| formula | space group | theory | states at the Fermi level [per eV per atom] |
|---|---|---|---|
| HfTi₆Mn₂ | C2/m | r2SCAN meta-GGA | 0.86 |
| TbOs2Si2 | I4/mmm | r2SCAN meta-GGA | 0.50 |
| NiGa | P6/mmm | r2SCAN meta-GGA | 0.37 |
| CaPtP | I4₁md | r2SCAN meta-GGA | 0.35 |
| LiHfAl₆ | P4/mmm | r2SCAN meta-GGA | 0.33 |
| Tl₃Mn₂Br₈ | C2/m | r2SCAN+U+rVV10 | 0.35 |
| La₁₀Ga₃Ge₃ | P6̄2m | r2SCAN meta-GGA | 0.61 |
| Ba2Ga3Al5 | Ibam | r2SCAN meta-GGA | 0.23 |